Simulation summary

harmonic transition-state theory on optB88-vdW//rev-vdW-DF2 gives the reaction Co(iPr-amd)* → Co* + iPr-amd* on Al/Co-terminated CoAl(110) (iPr-amd: N,N'-diisopropylacetamidinate) (remark: the same calculation in rev-vdW-DF2 missed its lab check on barriers; the program warned about an electronic state) a log10 of the forward rate constant in s⁻¹ (200 °C) of 8.0, a log10 of the forward rate constant in s⁻¹ (300 °C) of 8.9, a log10 of the forward rate constant in s⁻¹ (400 °C) of 9.5 and a log10 of the backward rate constant in s⁻¹ (300 °C, per site at unit coverages) of 10.3.
RPBE ΔSCF on r2SCAN+rVV10 geometries gives a C atom (bonded to 3 F and C; C-F 1.34 to 1.35 Å, C-C 1.51 Å) of intact adsorbed hexafluoroacetylacetone (enol) on pristine Rh(111) (areal coverage of 1.01 per square nanometer) (remark: not checked against measurements) a core-level C 1s binding-energy shift (relative to C bonded to 3 F and C in gaseous Hhfac, 1.34, 1.34, 1.34 and 1.52 Å from its heavy neighbours, after adding the adsorbate-free surface's work function) of -2.39 eV.
ωB97M-V//ωB97X-D3(BJ) predicts that the gas-phase dissociation CHF2CH2⁺ (rearranged) → C2H3F⁺ + F (parent molecule: 2,2-difluoroethyl radical) (remark: not checked against measurements) has a dissociation energy at 0 K of 4.91 eV.
RPBE//rev-vdW-DF2 predicts that the reaction Ru(EtCp)2* → Ru(cyclo[C(CHCH3)CHCHCHCH])(EtCp)* + H* on Ru(0001) precovered with 5.0 H per nm² (1.59 nm² cell) (remark: the search may have missed a lower arrangement of the layer; any barrier to entering the layer is left out) has an energy of the transition state relative to the gas-phase reactant of 1.41 eV.
r2SCAN molecular dynamics gives the recoil ejection of N from the surface of rearranged form of bare β-Si3N4(0001) (kick 50° from the outward normal at a random open azimuth to the N atom, which has 2 N-Si bonds to the surface and is outermost, 1.50 nm² cell at 0 K, one trajectory after a recoil of 10.76 eV) a greatest force pulling the N back of 5.37 eV/Å, a rise of the N at the greatest force of 0.80 Å, an angle of its flight from the normal (as the N comes clear) of 69 degrees, a kinetic energy of its lateral motion (as the N comes clear) of 1.47 eV, a kinetic energy of the slab (as the N comes clear) of 0.77 eV and a largest displacement in the slab (as the N comes clear) of 0.66 Å.
r2SCAN ΔSCF on r2SCAN+rVV10 geometries predicts that an O atom (bonded to C) of intact adsorbed CO2 on clean Si(100)-p(2×2) surface with asymmetric dimers (areal coverage of 0.85 per square nanometer) (remark: less sure, as electrons probably drifted into a level that the hole pulls down) has a core-level O 1s binding energy (from the vacuum level of the adsorbate-free surface, calibrated to one measured line) of 536.13 eV.
r2SCAN on r2SCAN+rVV10 geometries gives polar orthorhombic Pca2₁ HfO2 with Gd on an Hf site paired with a vacant O site at the 180° domain wall on (010) (Pbca-like wall with tetragonal mode reversed and polar layers in registry, q = +1, defect pair at (0, 0, 0) and (0.25, -0.25, 0.25) in the nonpolar parent cell, 3-fold coordinated O site, one pair per 53 Å² of wall) (remark: not checked against measurements; uncorrected for its images' field, which can attract the wall) a binding energy to the wall (positive if they attract) of 0.043 eV and a size of its energy difference between the two domains of 0.000 eV.
r2SCAN ΔSCF on r2SCAN+rVV10 geometries predicts that a surface Al atom (bonded to 2 F and 2 O, and to C of the adsorbate; 1.0 Å below the adsorbate-free surface's top heavy atom) beside intact adsorbed InMe3 on Al2O3 (amorphous, 7.2 surface F per nm²) (areal coverage of 0.90 per square nanometer) (remark: its lab check passed, but had no case like this; one small patch, and a learned potential made the glass; the surface is metastable, as it has a lower form; at best metastable, as a reacted form is lower; a bond of the surface opens) has a core-level Al 2p3/2 binding-energy shift (relative to the substrate's own line) of -0.15 eV, an initial-state part of the Al 2p3/2 shift (relative to the substrate's own line) of -0.28 eV and a final-state (screening) part of the Al 2p3/2 shift (relative to the substrate's own line) of 0.13 eV.
ωB97M-V//ωB97X-D3(BJ) predicts that the gas-phase dissociative ionization e⁻ + WF5(NHtBu) → WF5 + NHtBu⁺ (rearranged) + 2 e⁻ (remark: not checked against measurements) has a thermochemical threshold energy at 0 K of 8.05 eV.
scalar-relativistic ωB97M-V predicts that the H + V system (two neutral atoms in free space) (zero of energy at infinitely separated atoms, lowest electronic state obtained) (remark: not checked against measurements) has an interaction energy (1.2 Å apart) of -0.253 eV and an interaction energy (1.3 Å apart) of -1.331 eV.
DFT-r2SCAN predicts that a substitutional B impurity at the O site (B(O)) in hafnium silicate (space group No. 141) (remark: the spin is unsure) has a unpaired electrons (charge -2) of 1, a unpaired electrons (charge -3) of 0.0, a local moment on the B atom (charge +2, in its PAW sphere) of 0.28 μB, a local moment on the B atom (charge 0, in its PAW sphere) of 0.33 μB, a local moment on the B atom (charge -1, in its PAW sphere) of 0.60 μB and a local moment on the B atom (charge -2, in its PAW sphere) of 0.29 μB.
B2GP-PLYP-D3(BJ)//ωB97X-D3(BJ) predicts that gaseous BCl(PH3) (name: chloro(phosphine)boron) (remark: a ground state's spin is unsure; the neutral has a lower form) has an electronic energy of the triplet relative to the singlet of 0.26 eV.
rev-vdW-DF2 predicts that chd adsorbed on Si-terminated tetragonal WSi2(112) (chd: 1,3-cyclohexadiene) (remark: this method missed its lab check) has an adsorption energy (negative if bound) of -2.13 eV and a formation energy (against CH4(g) and H2(g)) of 4.42 eV.
one-shot HSE06 on r2SCAN+rVV10 orbitals and geometries gives a free-standing (110) film of 6 cation layers cut from rutile (P42/mnm) TiO2 (bare) (remark: not checked against measurements; the k-mesh can miss a band edge) an ionisation energy (mean of both faces) of 8.32 eV.
PBE0-D3(BJ) on r2SCAN+rVV10 geometries predicts that the reaction Si-O + NH3 → Si-NH2 + H-O of one molecule with one Si-O bond in ordinary-density a-SiO2 constructed with a bond-switching algorithm (one bond selected for low ETS, r = 1.63 Å, CN(attacked Si) = 4 O, CN(leaving O) = 2 Si, θ(Si–O–Si) = 131°) (remark: the same calculation in r2SCAN+rVV10 missed its lab check on reaction energies; the glass is a bond-switching model) has a reaction energy (from the free gas and the empty glass, negative if favourable) of -0.08 eV.
PBEsol ΔSCF on r2SCAN+rVV10 geometries predicts that a Hf atom (in C2H6HfO2; bonded to 2 O, and to 3 O of the surface) of the adsorbed product of the step O-H* + O-Hf(OMe)3* → (O)2Hf(OMe)2* + MeOH (earlier: Hf(OMe)4 monomer binds at O-H and loses OMe as MeOH) on hydroxylated monoclinic HfO2(-111) surface (2.3 terminal OH/nm², 2.3 bridging OH/nm²) (areal coverage of 0.76 per square nanometer) (remark: not checked against measurements; the product may have lower forms; less sure for a transition metal in a compound) has a core-level Hf 4f7/2 binding-energy shift (relative to Hf bonded to 4 O in gaseous Hf(OMe)4) of -0.45 eV.
PBEsol on HSE06 geometries gives a Si dangling bond (backed by three Si, a centre of the Pb family) (charge +1; 2.6 Å into the Si from the interface; nearest its centre are Si at 0.0 Å, Si at 2.2 Å and Si at 2.3 Å) in a stack of SiO2 on Si(110) (model 2) (remark: atoms' shifts narrowly missed their lab check; one small model of the interface) an initial-state Si 2p binding-energy shift caused by the defect (one atom 0.0 Å from the defect's centre) of 1.16 eV, an initial-state Si 2p binding-energy shift caused by the defect (one atom 2.2 Å from the defect's centre) of 0.67 eV, an initial-state Si 2p binding-energy shift caused by the defect (mean over 2 atoms 2.3 Å from the defect's centre) of 0.50 eV, an initial-state Si 2p binding-energy shift caused by the defect (one atom 3.1 Å from the defect's centre) of 0.63 eV, an initial-state Si 2p binding-energy shift caused by the defect (one atom 3.5 Å from the defect's centre, the lower in value of 2 sorts there) of 0.31 eV and an initial-state Si 2p binding-energy shift caused by the defect (one atom 3.5 Å from the defect's centre, the higher in value of 2 sorts there) of 0.40 eV.
HSE06 on r2SCAN+rVV10 geometries predicts that polar orthorhombic (Pca21) ZrO2 with Ge on 6.25% of the cation sites and uncompensated vacancies on 3.12% of the O sites (stress-free, one quasi-random Zr30Ge2O62 cell, uniform polarization reversal with oxygen crossing the cation planes, through Pbcm) has a calculated band gap (at the transition state) of 3.69 eV.
rev-vdW-DF2 gives CH3CH adsorbed on Sc/Si-terminated ScSi(010) (axes c < a < b) (remark: this method missed its lab check) a formation energy (against CH4(g) and H2(g)) of 1.92 eV.
rev-vdW-DF2 gives an atomic Br adlayer on Si-terminated TiSi(210) (b < c < a) (slab cell with a surface area of 0.97 nm²) (remark: not checked against measurements) a mean formation energy per adsorbate (1.0 per nm², against Br2(g)) of -2.00 eV, a mean formation energy per adsorbate (2.1 per nm², against Br2(g)) of -2.00 eV, a mean formation energy per adsorbate (4.1 per nm², against Br2(g)) of -1.96 eV, a mean formation energy per adsorbate (6.2 per nm², against Br2(g)) of -1.88 eV, a mean formation energy per adsorbate (7.2 per nm², against Br2(g)) of -1.82 eV and a mean formation energy per adsorbate (8.2 per nm², against Br2(g)) of -1.68 eV.
DFT-HSE06 predicts that nitrogen substituting for oxygen in amorphous indium gallium zinc oxide (In:Ga:Zn = 2:3:1) (former O site (originally 2 × Ga at 1.88/2.02 Å, 1 × Zn at 2.12 Å, 1 × In at 2.22 Å)) (remark: a learned potential made the glass; not checked against measurements, and a related check on crystals missed; a single hole may be bound too weakly; one site in one model) has an effective correlation energy U of 0.06 eV.
ωB97M-V//ωB97X-D3(BJ) predicts that the gas-phase dissociation Ni(dmamp)2⁺ → Ni(dmamp) + dmamp⁺ (rearranged) (dmamp: 1-dimethylamino-2-methyl-2-propoxo) (remark: not checked against measurements) has a dissociation energy at 0 K of 2.81 eV.
r2SCAN with a full core hole gives an O atom (neighbours Ga at 1.93 Å (which has 6 O), Ga at 1.95 Å (5 O), In at 2.18 Å (5 O)) in amorphous InGaZnO4 (cooled at 270 K/ps) (defect-free, quenched sample 1, 1 eV broadening, energy scale calibrated to ZnO's measured peak) (remark: not checked against measurements; a learned potential made the glass) a peak cross-section of the O K-edge absorption (1st of 3 peaks) of 0.79 Mb, a peak cross-section of the O K-edge absorption (2nd of 3 peaks) of 0.90 Mb and a peak cross-section of the O K-edge absorption (3rd of 3 peaks) of 0.88 Mb.
ωB97X-D3(BJ) gives the prereaction complex for the ligand exchange MoO2I2(g) + AlH(CH3)2(g) → MoH(O)2I(g) + Al(CH3)2I(g) (S = 0) a Mo-I distance (bond that the reaction breaks) of 2.57 Å, a Mo-I Mayer bond order (bond that the reaction breaks) of 1.22, a Al-H distance (bond that the reaction breaks) of 1.70 Å, a Al-H Mayer bond order (bond that the reaction breaks) of 0.49, a Mo-H distance (bond that the reaction forms) of 2.04 Å and a Mo-H Mayer bond order (bond that the reaction forms) of 0.41.